{"formula": "OH adsorbed on hydroxylated monoclinic ZrO2(-111), with 2.3 terminal OH, 2.3 bridging OH and 2.3 H2O per nm²", "case": "molecular adsorbate, areal density 0.75 nm⁻²", "xc": "rev-vdW-DF2//r²SCAN+rVV10", "remark": "not checked against measurements", "E_ads (negative for stable adsorption) [eV]": -1.46}
{"formula": "wurtzite AlN", "sg": "P63mc", "case": "Ca on Al's site next to Si on Al's site, charge +1, spin 1/2, about C1 symmetry, nucleus: N with 4 Al at 1.86 to 1.91 Å, 2.79 Å from the atom with the most spin", "xc": "r²SCAN on HSE06 geometries", "remark": "in a test radical the isotropic part was over 25% off the all-electron value", "¹⁴N Fermi contact hyperfine constant [MHz]": 4.87, "axial part b of the ¹⁴N hyperfine interaction (A∥ = a_iso + 2b) [MHz]": 3.87}
{"formula": "diamond cubic Si", "sg": "Fd-3m", "case": "C on Si's site next to C on Si's site, net spin 0 μB at charge 0 and 1 μB at charge -1", "xc": "DD-r²SCAN", "remark": "the spin is unsure; may be a broken-symmetry spin state; the pair isn't bound at some charges; such values missed their lab check", "vertical transition energy for radiative electron capture, initial charge state 0 [eV]": 0.52, "vertical electron photoionization energy of the defect in charge state -1 [eV]": 0.68, "photon energy of vertical emission on hole capture at charge -1, if radiative [eV]": 0.47, "vertical optical transition energy for hole ionization at q = 0 [eV]": 0.63}
{"formula": "amorphous In-Ga-Zn oxide (In:Ga:Zn = 5:1:6)", "case": "O atom (bonded to 2 In and 2 Zn at 2.09 to 2.26 Å), defect-free, quenched sample 5", "xc": "LAK on r²SCAN geometries", "remark": "such values missed their lab check; a learned potential made the glass", "¹⁷O quadrupole coupling constant (C_Q) [MHz]": 4.41}
{"formula": "non-crystalline Ga-Zn oxide of metal composition Ga:Zn = 5:1", "case": "Ga atom (bonded to 5 O; to 6 O without the defect; 3.43 Å from the defect) at interstitial H (charge +1; as a hydroxyl; nearest metals Ga at 2.3 Å, Ga at 2.4 Å, Ga at 2.7 Å, Ga at 2.9 Å and Ga at 3.0 Å)", "xc": "HSE06 on r²SCAN geometries", "remark": "such values missed their lab check; a learned potential made the glass", "gallium-71 quadrupolar coupling C_Q [MHz]": 17.8}
{"formula": "the intermediate in the aqueous cleavage of the Ge-Si bond of GeH2(SiH3)-SiH3 (a cluster model of SiGe) by HF with H3O⁺", "case": "3 further explicit waters, etchant at 1 mol/L, its parts already together, dissociative path; at this point: with the bond broken and nothing in its place", "xc": "ωB97M-V/SMD//B3LYP-D4", "Ge-Si Wiberg bond order (bond to the leaving group)": 0.18, "IAO partial charge of the central Ge [e]": 0.51, "IAO charge q(Si) of the leaving atom [e]": 0.78}
{"formula": "rock salt Zn0.67Mg0.33O with Se on 8.33% of the anion sites", "case": "stress-free, one quasi-random Zn32Mg16O44Se4 cell", "xc": "r²SCAN+rVV10", "remark": "this method missed its lab check", "total energy relative to the wurtzite structure [meV per formula unit]": 139.6}
{"formula": "W(NtBu)2(NMe2)2 adsorbed on α-cristobalite SiO2(101) with 4.9 F per nm²", "case": "molecular adsorbate, areal density 0.61 nm⁻²", "xc": "rev-vdW-DF2//r²SCAN+rVV10", "remark": "not checked against measurements", "E_ads (negative for stable adsorption) [eV]": -0.54}
{"formula": "amorphous Ga-Zn oxide (Ga:Zn = 1:2)", "case": "Zn atom (with a share of the trapped electrons; neighbours O at 1.90 and 2.13 Å; nearest metal Zn at 2.38 Å; 1.71 Å from the defect) at an O vacancy with one H 4.0 Å away (charge -1; as H on metal; the missing O was bonded to 1 Ga and 2 Zn; the metals nearest to the vacant site are Zn at 1.4 Å, Zn at 1.7 Å, Ga at 2.1 Å, Ga at 3.1 Å and Zn at 3.2 Å)", "xc": "r2SCAN meta-GGA", "remark": "a learned potential made the glass; metals trap two of the electrons, and in HSE06 such forms are almost never as stable as charge +1", "change in s-orbital occupation in the atomic sphere relative to the same atom in the defect-free structure": 0.14}
{"formula": "O_i in a-In-Ga-Zn-O (In:Ga:Zn = 2:1:2)", "case": "site mean", "xc": "r2SCAN meta-GGA", "remark": "a learned potential made the glass; not checked against measurements; it may sooner change its charge at most sites; a lower hop is often missed", "lowest single-hop barrier (charge 0, the O-O bond passes to another pair of O) [eV]": 1.05}
{"formula": "4H-SiC", "case": "Sc-for-Si substitution paired with a Mg-for-Si substitution, 4H polytype, charge -1, Cs symmetry, local vibrational mode: the highest of 3, mostly of atoms other than the defect's Mg, in a phonon gap", "xc": "HSE06 at r²SCAN's lattice", "remark": "its lab check passed, but had no case like this; the ground state's spin is unsure", "harmonic vibrational frequency [cm-1]": 714}
{"formula": "Langmuir–Hinshelwood step HCOOH* + Cl* → HCOO* + HCl* on the (321) surface of Mo precovered with 7.2 Cl per nm²", "case": "cell cross-section 1.11 nm^2", "xc": "harmonic transition-state theory on optB88-vdW//rev-vdW-DF2", "remark": "the same calculation in rev-vdW-DF2 missed its lab check on clean surfaces' barriers; the barrier may be too high, as the path starts above the reactants' lowest state; the layer rearranges into a higher form than its reference, and a lower one may exist", "log10 of the reverse rate constant in s⁻¹ at 300 °C, per site at unit coverages": 6.0}
{"formula": "chlorinated α-Al₂O₃(0001) surface with 5.1 nm⁻² terminal Cl and 5.1 nm⁻² bridging OH", "case": "surface Al atom (bonded to 3 O, and to N of the adsorbate; 2.1 Å below the adsorbate-free surface's top heavy atom; one of 2 alike) beside the adsorbed product of the step O-H* + Hf(NEtMe)4 → O-Hf(NEtMe)3* + HNEtMe, areal coverage of 0.73 per square nanometer", "xc": "PBEsol ΔSCF on r²SCAN+rVV10 geometries", "remark": "its lab check passed, but had no case like this; the product may have lower forms", "Al 2p3/2 binding energy shift relative to the substrate peak [eV]": -0.63}
{"formula": "subsurface N interstitial in Rh(100)", "case": "3 N adatoms per cell (5.2 nm⁻²), the most weakly bound one moved to its preferred subsurface site no deeper than 2.15 Å while the rest remain adsorbed", "xc": "rev-vdW-DF2", "largest N-induced displacement of a host atom (all N atoms in the cell combined) [Å]": 0.59, "energy needed to deform the host lattice to accommodate all N atoms in the cell [eV]": 1.81}
{"formula": "surface step SiIN(C(CH₃)(NCH₃))(CH₃)* → SiN(C(CH₃)(NCH₃))(CH₃)* + I* on the Ni/Si-terminated NiSi(010) surface (axes b < a < c)", "xc": "harmonic transition-state theory on optB88-vdW//rev-vdW-DF2", "remark": "the same calculation in rev-vdW-DF2 missed its lab check on barriers", "log10 k_f(200 °C) in s⁻¹": 11.1, "log10 k_f(300 °C) in s⁻¹": 11.3, "log10 k_f(400 °C) in s⁻¹": 11.4, "log10 of the reverse rate constant in s⁻¹ at 300 °C, per site at unit coverages": 9.7}
{"formula": "TiAlN₂", "sg": "I4₁/amd, #141", "case": "migration of the Cl interstitial, Cl replacing N at rest, the N atom expelled, fastest in-plane direction of (001), 1 bar HCl + 1 bar H₂, ideal dilute solution, no compound phase", "xc": "r²SCAN + harmonic transition-state theory", "remark": "not checked against measurements; the small cell strains the interstitial, raising its energy; the small cell strains the saddle, raising its energy; a lower path may have been missed", "base-10 logarithm of the permeability in atoms per meter per second at 100 °C": -147.0, "base-10 logarithm of the permeability in atoms per meter per second at 400 °C": -74.1, "base-10 logarithm of the permeability in atoms per meter per second at 800 °C": -40.3}